First-principles data

DFT-HSE06 run on NpAg2Ba2S5 [C2/m] finished: computed band gap = 1.65 eV
DFT-r2SCAN run on Ga3La2 [Cmce] finished: interband ε2 (3 eV) = 13, interband ε2 (5 eV) = 8.8